[DFT-PBEsol] Pb2BiTaO6 (Amm2): hole mass (harmonic mean over directions) = 0.597 m_e
[DFT-PBE] KNaLi2Cl2I2 (R3m), 1 + 1 superlattice: hole mass (harmonic mean over directions) = 0.818 m_e
[DFT-PBE] HfZrO4 (Pc) (remark: doubtful): hole mass (harmonic mean over directions) = 2.430 m_e
[DFT-PBE] SnGeSi4 (I-4m2), 1 + 1 superlattice: hole mass (harmonic mean over directions) = 0.145 m_e, shear modulus (Hill average) = 49.69 GPa, Young's modulus (Hill average) = 121.1 GPa, highest zone-centre vibration of the computed cell = 449.1 cm⁻¹, Poisson's ratio (Hill average) = 0.218, Vickers hardness (empirical estimate) = 7.504 GPa
[DFT-PBEsol] ordered Al0.25In0.25Ga0.5As (P-4m2), 2 + 2 superlattice: hole mass (harmonic mean over directions) = 0.075 m_e
[DFT-PBE] ordered Al0.5Ga0.5N (P-6m2), 1 + 1 superlattice: hole mass (harmonic mean over directions) = 0.418 m_e
[DFT-PBE] PdBrCl (P2/c), 2 + 2 superlattice (remark: doubtful): hole mass (harmonic mean over directions) = 2.963 m_e
[DFT-PBE] GaAlP2 (P3m1): hole mass (harmonic mean over directions) = 0.330 m_e
[DFT-PBE] ordered Sr0.5Ca0.5H2 (P4/nmm), 2 + 2 superlattice: hole mass (harmonic mean over directions) = 0.308 m_e, shear modulus (Hill average) = 27.83 GPa, Young's modulus (Hill average) = 67.34 GPa, Poisson's ratio (Hill average) = 0.210, longitudinal speed of sound in a polycrystal = 5.631 km/s, transverse speed of sound in a polycrystal = 3.412 km/s
[SCAN] HfGeSi4C6 (P3m1), 1 + 1 superlattice: hole mass (harmonic mean over directions) = 0.603 m_e
[DFT-PBE] rock-salt cesium chloride (remark: doubtful): hole mass (harmonic mean over directions) = 2.250 m_e
[mBJ] ordered Cd0.5Mg0.25Zn0.25O (P-4m2), 1 + 1 superlattice: hole mass (harmonic mean over directions) = 1.118 m_e
[DFT (LDA)] wurtzite gallium phosphide: hole mass (harmonic mean over directions) = 0.249 m_e [experimental value: GaP (F-43m): hole mass 0.67 m_e (300 K)]
[DFT-r2SCAN] ordered Cd0.25Hg0.25Zn0.5S0.5Se0.5 (P3m1), 2 + 2 superlattice: hole mass (harmonic mean over directions) = 0.344 m_e
[DFT (LDA)] SrZnF4 (P4/mmm) (remark: doubtful): hole mass (harmonic mean over directions) = 1.797 m_e
[DFT-PBEsol] ordered Cd0.5Zn0.5Se0.5Te0.25S0.25 (P3m1), 1 + 1 superlattice: hole mass (harmonic mean over directions) = 0.193 m_e
[DFT-PBEsol] HfSiO4 (hafnium silicate) (Cmmm): hole mass (harmonic mean over directions) = 1.615 m_e
[LAK] ordered Cs0.5K0.5SnI3 (P4/mmm), 1 + 1 superlattice: hole mass (harmonic mean over directions) = 0.061 m_e
[DFT-PBEsol] cubic perovskite strontium titanate (remark: doubtful): hole mass (harmonic mean over directions) = 1.125 m_e
[DFT-PBE] ordered Ta0.5Nb0.5N (Pmm2), 2 + 2 superlattice (remark: doubtful): hole mass (harmonic mean over directions) = 0.183 m_e
[DFT-PBEsol] CsLuScCAs (P4mm), 2 + 2 superlattice: hole mass (harmonic mean over directions) = 0.730 m_e
[rev-vdW-DF2] ordered ZnTe0.25S0.25Se0.5 (P3m1), 2 + 2 superlattice: hole mass (harmonic mean over directions) = 0.237 m_e